DFT results

amorphous Si83Na12Ti5 oxide | r2SCAN with HSE06's shift (remark: a learned potential made the glass) | index of refraction at 633 nm 1.480
amorphous SnO2-doped Ga2O3 (19.8 mol% SnO2) | r2SCAN with HSE06's shift (remark: a learned potential made the glass) | index of refraction at 633 nm 1.919